Relaxed structures from a DFT study of Cu on Al's site at the As core of the 90° Shockley partial in AlAs (F-43m)

They can include metastable forms and reference structures, such as a clean host or a free molecule. Learned potentials proposed many of the starting structures, and made any amorphous part.

The defect in the dipole's cell (Al287As288Cu), relaxed in r2SCAN:
576
Lattice="19.6482 -19.728 0.0167 22.0094 19.728 -0.0284 0 0 16.0645" pbc="T T T"
Al 22.73 -16.006 0.019
As 15.68 -13.56 0.01
As 22.618 -13.548 0.022
Al 18.011 -12.731 0.015
As 10.994 -10.269 0.023
As 24.88 -10.24 0.012
Al 13.337 -9.44 0.007
As 27.229 -6.999 0.001
Al 15.743 -6.176 0.015
Al 22.659 -6.166 0.005
Al 29.535 -6.218 0.021
Al 8.626 -6.122 0.017
As 8.539 -3.656 0.017
As 22.795 -3.696 -0.003
As 29.606 -3.748 0.016
Al 3.822 -2.86 0.013
Al 18.223 -2.889 0.004
Al 1.108 0.423 0.014
As 35.474 2.83 0.009
As 21.19 2.877 -0.008
Al 16.673 3.743 -0.005
Al 23.522 3.717 -0.009
Al 37.802 3.71 -0.013
As 30.65 6.117 0.038
As 16.737 6.186 0.004
As 23.633 6.176 -0.002
Al 19.041 6.995 -0.001
Al 25.965 6.993 0.004
Al 32.99 6.97 0.004
As 12.151 9.426 -0.008
As 19.062 9.448 0.006
As 26.003 9.457 0.001
Al 14.453 10.217 0.028
Al 21.365 10.281 -0.004
Al 28.333 10.284 0.013
As 21.326 12.741 -0.008
As 28.311 12.753 -0.005
Al 16.721 13.481 -0.003
Al 23.635 13.569 -0.011
As 23.519 16.028 -0.023
Al 18.887 16.828 -0.023
As 3.45 -0.414 0.076
Al 7.992 0.434 0.057
Al 30.634 3.635 0.099
As 14.43 12.663 0.074
Al 31.922 -3.022 0.23
Al 14.079 0.626 0.162
As 32.478 -0.613 0.744
Al 11.522 0.639 1.535
As 34.78 -0.622 1.748
As 12.26 -3.602 1.871
As 28.852 -0.473 1.941
Al 24.371 0.431 1.932
As 10.958 2.978 1.935
As 16.977 -16.848 2.014
Al 19.291 -16.006 2.017
As 19.165 -13.56 2.02
As 26.05 -13.512 1.998
Al 14.48 -12.765 2.023
Al 21.455 -12.667 2.02
As 14.493 -10.285 2.015
As 28.324 -10.269 2.003
As 21.377 -10.223 2.029
Al 30.639 -9.523 2.012
Al 9.834 -9.408 2.036
Al 23.684 -9.444 2.014
As 30.641 -7.089 2.015
As 16.891 -7.005 2.026
As 23.789 -6.982 2.011
As 9.846 -6.913 2.025
Al 19.247 -6.203 2.049
Al 26.091 -6.186 2.004
Al 12.204 -6.092 1.96
As 5.041 -3.666 2.028
As 19.343 -3.717 2.016
As 26.2 -3.72 1.999
Al 35.151 -3.053 2.017
Al 14.695 -2.86 1.984
Al 21.675 -2.863 2.004
Al 28.503 -2.934 2.015
As 22.019 -0.408 1.981
Al 17.509 0.414 2.011
Al 39.324 0.433 1.968
As 4.223 2.88 2.007
As 17.751 2.869 2.004
As 24.691 2.881 1.989
Al 34.198 3.585 2.02
Al 20.064 3.706 2.003
Al 27.059 3.684 2.001
Al 6.48 3.774 1.973
Al 13.236 3.813 2.003
As 34.147 6.08 2.002
As 13.289 6.24 2.007
As 20.172 6.164 2.007
As 27.139 6.153 2.008
Al 8.695 7.021 1.962
Al 15.602 6.989 2.016
Al 22.484 7.001 2.006
Al 29.486 6.962 2.05
As 15.61 9.431 2.032
As 29.517 9.448 2.021
As 22.522 9.463 2.006
Al 17.907 10.252 2.015
Al 24.841 10.292 2.007
As 17.869 12.705 2.016
As 24.816 12.757 2
Al 20.159 13.548 2.001
Al 27.139 13.596 2.005
As 20.042 16.006 1.987
Al 22.329 16.852 1.983
As 21.995 19.305 1.985
Al 16.863 -9.489 2.054
Al 32.931 -6.311 2.123
Al 7.367 -2.788 2.059
As 15.189 -0.428 2.057
Al 4.655 0.438 2.055
As 7.051 -0.335 2.175
As 31.763 2.783 2.153
As 32.892 -3.874 2.266
Al 31.081 0.413 2.476
As 11.814 -0.415 3.747
Al 11.192 -2.803 3.938
As 38.118 -0.427 3.919
Al 27.706 0.421 3.896
Al 35.737 0.411 3.887
As 20.441 -16.849 4.024
Al 22.732 -15.99 4.03
As 15.66 -13.591 4.023
As 22.6 -13.538 4.024
Al 17.981 -12.74 4.023
Al 24.896 -12.719 4.018
As 10.999 -10.278 4.035
As 18.056 -10.321 4.016
As 24.846 -10.272 4.018
Cu 20.293 -9.452 4.021
Al 27.151 -9.492 4.01
Al 13.335 -9.419 4.015
As 20.414 -7.056 4.012
As 27.181 -7.051 4.014
As 13.356 -6.924 3.997
Al 29.494 -6.342 4.023
Al 15.728 -6.15 4.022
Al 22.652 -6.139 4.013
Al 8.689 -6.019 4.037
As 29.493 -3.92 4.007
As 36.286 -3.776 4.048
As 15.811 -3.668 4.03
As 22.805 -3.679 4.008
As 8.711 -3.498 4.042
Al 3.799 -2.868 4.025
Al 18.2 -2.874 4.017
Al 25.114 -2.868 4.003
As 3.455 -0.417 4.015
As 25.406 -0.412 3.973
Al 1.131 0.431 3.997
Al 20.901 0.421 4.011
As 28.213 2.844 4.031
As 35.444 2.847 4.008
As 14.327 2.875 3.981
As 21.2 2.876 4.006
As 7.554 3.019 4.006
Al 16.629 3.695 4.014
Al 23.533 3.712 4
Al 37.788 3.689 3.987
Al 9.843 3.806 3.988
As 9.848 6.244 3.964
As 16.721 6.15 4.021
As 23.645 6.176 4.009
Al 12.146 7.023 4.014
Al 19.025 6.975 4.016
Al 25.976 7.002 4.013
Al 32.993 6.958 4.019
As 19.054 9.431 4.018
As 12.144 9.457 4.017
As 26.023 9.475 4.012
Al 14.459 10.207 4.047
Al 21.356 10.271 4.014
Al 28.356 10.318 4.022
As 21.319 12.73 4.009
As 28.363 12.806 4.009
Al 16.722 13.496 4.032
Al 23.626 13.561 4.005
As 23.504 16.018 3.993
Al 18.883 16.85 3.985
As 18.546 -0.418 4.056
Al 14.095 0.414 4.074
Al 30.622 3.629 4.15
As 30.647 6.11 4.082
As 14.448 12.642 4.09
Al 31.702 -3.046 4.269
Al 8.037 0.623 4.282
As 31.191 -0.626 4.802
Al 10.348 0.616 5.41
As 28.878 -0.618 5.777
As 34.81 -0.486 5.93
Al 39.306 0.421 5.937
As 10.98 2.943 5.949
As 16.958 -16.857 6.025
Al 19.279 -16.017 6.032
As 19.158 -13.569 6.029
As 26.047 -13.513 6.036
Al 14.516 -12.727 6.029
Al 21.451 -12.676 6.034
As 14.513 -10.259 6.017
As 28.324 -10.268 6.014
As 21.372 -10.235 6.011
Al 16.88 -9.479 5.985
Al 23.675 -9.456 6.023
Al 30.634 -9.502 6.043
Al 9.836 -9.41 6.041
As 16.903 -7.003 6.008
As 23.774 -6.997 6.021
As 9.848 -6.916 6.039
Al 19.257 -6.203 5.982
Al 26.075 -6.215 6.025
Al 12.203 -6.079 6.021
As 26.161 -3.759 6.021
As 5.01 -3.702 6.025
As 19.35 -3.721 6.012
As 12.256 -3.585 6.027
Al 28.467 -3.04 6.004
Al 21.679 -2.866 6.014
Al 35.127 -2.949 6.038
Al 7.321 -2.809 6.036
As 22.025 -0.412 6.014
Al 24.347 0.443 5.997
As 4.207 2.885 6.024
As 17.747 2.863 6.02
As 24.675 2.891 6.016
Al 13.263 3.74 5.997
Al 20.062 3.697 6.014
Al 27.029 3.707 6.017
Al 6.474 3.77 6.038
As 13.287 6.187 6.004
As 20.171 6.158 6.021
As 27.13 6.17 6.027
As 34.195 6.158 6.027
Al 8.696 7.017 5.985
Al 15.591 6.976 6.032
Al 22.484 6.992 6.017
As 22.519 9.453 6.02
As 29.513 9.463 6.036
Al 17.908 10.239 6.027
Al 24.837 10.278 6.019
As 17.879 12.689 6.028
As 24.803 12.74 6.012
Al 20.161 13.554 6.015
Al 27.124 13.57 6.011
As 20.042 16.016 5.997
Al 22.331 16.859 5.999
As 22.012 19.316 5.973
As 30.639 -7.064 6.052
Al 32.94 -6.302 6.11
Al 14.674 -2.812 6.058
As 6.747 -0.41 6.109
Al 4.473 0.425 6.065
Al 17.385 0.414 6.07
Al 34.275 3.695 6.052
Al 29.475 6.984 6.065
As 15.608 9.421 6.052
As 32.91 -3.862 6.197
As 15.002 -0.36 6.192
As 31.941 2.833 6.175
Al 32.597 0.454 6.489
As 10.217 -0.412 7.69
Al 10.841 -2.795 7.938
As 25.554 -0.415 7.947
Al 27.937 0.422 7.912
Al 35.967 0.398 7.888
As 20.431 -16.856 8.042
Al 22.725 -16.008 8.045
As 15.681 -13.56 8.043
As 22.618 -13.551 8.031
Al 18.012 -12.731 8.038
Al 24.903 -12.689 8.032
As 17.986 -10.272 8.042
As 24.882 -10.241 8.023
Al 20.322 -9.467 8.043
Al 27.19 -9.453 8.023
Al 13.339 -9.438 8.024
As 13.382 -6.962 8.005
As 20.345 -6.994 8.039
As 27.229 -6.998 8.034
Al 15.744 -6.171 8.011
Al 22.658 -6.165 8.028
Al 8.617 -6.131 8.049
As 36.281 -3.799 8.026
As 15.862 -3.707 8.02
As 22.793 -3.694 8.028
As 29.607 -3.747 8.05
Al 3.817 -2.861 8.043
Al 18.224 -2.885 8.02
Al 25.113 -2.865 8.02
As 18.589 -0.435 8.017
As 38.272 -0.436 7.978
Al 1.103 0.421 8.049
Al 20.903 0.425 8.009
As 35.474 2.83 8.042
As 7.622 2.881 8.012
As 21.196 2.878 8.026
As 28.24 2.862 8.004
As 14.406 3.014 8.018
Al 23.525 3.717 8.024
Al 37.803 3.709 8.018
Al 9.871 3.776 7.959
Al 16.69 3.76 8.03
As 9.846 6.217 7.982
As 16.754 6.201 8.038
As 23.635 6.176 8.031
Al 12.151 6.989 8.012
Al 19.051 7.006 8.032
Al 25.965 6.991 8.037
Al 32.99 6.97 8.036
As 12.149 9.426 8.02
As 19.067 9.456 8.038
As 26.001 9.454 8.033
Al 21.368 10.285 8.029
Al 28.33 10.279 8.044
As 21.326 12.744 8.024
As 28.303 12.744 8.027
Al 16.721 13.481 8.03
Al 23.634 13.569 8.021
As 23.516 16.027 8.009
Al 18.888 16.829 8.01
As 10.995 -10.269 8.053
Al 29.535 -6.217 8.054
As 8.521 -3.673 8.05
As 3.442 -0.415 8.107
Al 7.926 0.408 8.076
Al 30.633 3.635 8.132
As 30.65 6.117 8.071
Al 14.452 10.217 8.06
As 14.43 12.663 8.106
Al 31.922 -3.021 8.263
Al 13.978 0.615 8.28
As 32.479 -0.612 8.778
Al 11.649 0.611 9.388
As 34.781 -0.619 9.783
As 12.266 -3.584 9.888
As 16.98 -16.845 10.047
As 19.175 -13.558 10.049
As 26.057 -13.522 10.021
Al 21.487 -12.734 10.048
As 14.477 -10.283 10.045
As 28.331 -10.271 10.026
Al 16.82 -9.458 10.041
Al 23.755 -9.45 10.043
Al 30.645 -9.522 10.04
As 30.643 -7.088 10.047
As 16.863 -6.985 10.048
As 23.789 -6.99 10.039
Al 19.203 -6.167 10.038
Al 26.094 -6.186 10.038
Al 12.205 -6.072 9.98
As 19.335 -3.699 10.046
As 26.196 -3.72 10.031
Al 21.674 -2.863 10.032
Al 28.501 -2.934 10.048
Al 14.711 -2.832 10.007
As 28.848 -0.473 9.973
As 22.024 -0.408 10.014
Al 24.373 0.43 9.964
Al 39.329 0.434 10.005
As 4.222 2.871 10.03
As 10.966 2.935 9.954
As 17.77 2.868 10.035
As 24.692 2.881 10.023
Al 20.072 3.708 10.038
Al 27.059 3.684 10.034
Al 6.481 3.76 9.995
Al 13.229 3.801 9.998
As 34.149 6.082 10.035
As 13.292 6.234 10.036
As 20.178 6.167 10.04
As 27.14 6.153 10.041
Al 8.701 7.019 9.987
Al 15.601 6.99 10.044
Al 22.487 7.003 10.04
As 22.523 9.464 10.039
Al 17.907 10.254 10.046
Al 24.841 10.292 10.04
As 17.87 12.707 10.048
As 24.814 12.756 10.033
Al 20.16 13.548 10.034
Al 27.136 13.594 10.037
As 20.043 16.006 10.02
Al 22.33 16.851 10.017
As 22.001 19.305 10.025
Al 19.295 -16.011 10.052
Al 14.483 -12.764 10.05
As 21.454 -10.279 10.061
Al 9.834 -9.404 10.064
As 9.85 -6.91 10.053
As 5.035 -3.67 10.059
Al 35.152 -3.05 10.05
Al 7.361 -2.795 10.091
As 15.279 -0.431 10.08
Al 4.645 0.429 10.091
Al 17.552 0.406 10.051
Al 34.199 3.587 10.053
Al 29.486 6.963 10.082
As 15.61 9.432 10.063
As 29.517 9.449 10.053
Al 32.933 -6.31 10.156
As 7.027 -0.346 10.217
As 31.764 2.783 10.187
As 32.893 -3.873 10.299
Al 31.078 0.413 10.508
As 11.801 -0.396 11.699
Al 27.7 0.417 11.93
Al 35.742 0.418 11.92
Al 24.923 -12.739 12.049
As 24.887 -10.288 12.049
Al 27.184 -9.493 12.041
Al 13.321 -9.411 12.045
As 27.186 -7.053 12.047
As 20.343 -6.993 12.047
As 13.345 -6.919 12.023
Al 22.66 -6.167 12.046
As 29.492 -3.919 12.039
As 22.787 -3.703 12.04
Al 25.104 -2.88 12.036
Al 11.206 -2.773 11.955
As 25.399 -0.421 12.008
As 38.12 -0.425 11.952
Al 1.139 0.426 12.04
Al 14.091 0.395 12.035
As 14.324 2.864 11.989
As 21.206 2.878 12.043
As 35.453 2.859 12.041
As 7.559 3.012 12.031
Al 16.623 3.69 12.029
Al 23.536 3.714 12.035
Al 37.799 3.702 12.02
Al 9.85 3.8 11.97
As 16.72 6.147 12.049
As 9.849 6.241 11.991
As 23.647 6.178 12.043
Al 12.146 7.022 12.034
Al 19.024 6.975 12.045
Al 25.977 7.004 12.046
As 19.054 9.431 12.049
As 12.145 9.457 12.049
As 26.024 9.476 12.044
Al 21.356 10.271 12.046
As 21.32 12.731 12.042
As 28.366 12.808 12.039
Al 23.627 13.561 12.038
As 23.506 16.019 12.027
Al 18.884 16.851 12.018
As 20.447 -16.853 12.059
Al 22.748 -16.022 12.063
As 15.679 -13.567 12.055
As 22.63 -13.571 12.057
Al 18.01 -12.74 12.055
As 10.992 -10.278 12.067
As 17.979 -10.279 12.051
Al 20.303 -9.457 12.051
Al 29.498 -6.34 12.055
Al 15.709 -6.138 12.054
Al 8.694 -6.015 12.064
As 36.287 -3.775 12.081
As 15.81 -3.666 12.059
As 8.721 -3.497 12.068
Al 3.802 -2.869 12.059
Al 18.194 -2.861 12.05
As 3.469 -0.416 12.068
As 18.583 -0.415 12.099
Al 20.925 0.423 12.054
As 28.211 2.841 12.064
As 30.647 6.11 12.114
Al 32.992 6.959 12.051
Al 14.46 10.207 12.078
Al 28.357 10.32 12.053
As 14.449 12.642 12.123
Al 16.723 13.497 12.065
Al 30.621 3.628 12.183
Al 31.702 -3.045 12.301
Al 8.047 0.616 12.303
As 31.188 -0.626 12.834
Al 10.383 0.628 13.384
As 28.876 -0.619 13.811
As 14.492 -10.256 14.05
As 21.445 -10.286 14.045
As 19.342 -3.704 14.048
As 12.256 -3.589 14.049
Al 28.465 -3.041 14.036
As 34.808 -0.483 13.959
Al 24.352 0.441 14.036
Al 39.306 0.423 13.97
As 17.735 2.865 14.048
As 10.967 2.955 13.96
Al 13.246 3.745 13.981
Al 20.057 3.698 14.046
As 13.286 6.189 14.03
Al 8.706 7.015 14.013
Al 22.483 6.992 14.05
As 24.807 12.742 14.045
Al 20.161 13.553 14.047
Al 27.129 13.574 14.042
As 20.043 16.015 14.03
Al 22.332 16.858 14.032
As 22.011 19.315 14.009
As 16.96 -16.853 14.058
Al 19.283 -16.021 14.065
As 19.166 -13.566 14.066
As 26.057 -13.517 14.077
Al 14.517 -12.725 14.065
Al 21.48 -12.742 14.066
As 28.333 -10.271 14.055
Al 23.747 -9.461 14.056
Al 30.641 -9.502 14.077
Al 9.834 -9.409 14.076
Al 16.832 -9.45 14.063
As 30.642 -7.064 14.084
As 16.874 -6.983 14.052
As 23.774 -7.004 14.056
As 9.849 -6.914 14.071
Al 32.942 -6.301 14.142
Al 19.212 -6.167 14.059
Al 26.081 -6.217 14.056
Al 12.202 -6.081 14.055
As 26.158 -3.762 14.053
As 5.018 -3.697 14.058
Al 21.681 -2.868 14.052
Al 35.127 -2.947 14.069
Al 7.335 -2.816 14.06
Al 14.671 -2.837 14.091
As 22.033 -0.416 14.058
Al 4.509 0.423 14.115
Al 17.402 0.416 14.09
As 4.221 2.879 14.067
As 24.676 2.89 14.05
Al 27.03 3.707 14.05
Al 34.276 3.697 14.084
Al 6.487 3.766 14.064
As 20.168 6.159 14.053
As 27.13 6.17 14.06
As 34.196 6.16 14.058
Al 15.59 6.974 14.056
Al 29.474 6.985 14.098
As 15.607 9.419 14.084
As 22.519 9.454 14.052
As 29.512 9.465 14.068
Al 17.907 10.237 14.059
Al 24.838 10.28 14.052
As 17.879 12.687 14.06
As 32.911 -3.861 14.229
As 6.801 -0.408 14.166
As 15.005 -0.378 14.171
As 31.942 2.834 14.206
Al 32.595 0.455 14.521
As 10.357 -0.387 15.727
Al 27.94 0.421 15.947
Al 35.965 0.398 15.919
As 13.381 -6.964 16.044
Al 10.872 -2.811 15.979
As 25.558 -0.416 15.984
As 38.268 -0.437 16.007
Al 20.895 0.424 16.046
As 28.241 2.862 16.036
As 14.349 3.026 16.045
Al 9.872 3.789 15.971
As 9.849 6.224 16.02
Al 12.154 6.99 16.041
As 20.436 -16.854 16.075
Al 24.904 -12.687 16.069
As 17.983 -10.272 16.065
Al 20.318 -9.464 16.063
Al 27.19 -9.454 16.062
As 20.345 -6.993 16.062
As 36.28 -3.8 16.056
As 15.859 -3.708 16.062
Al 25.115 -2.866 16.056
As 18.57 -0.435 16.058
As 7.63 2.892 16.053
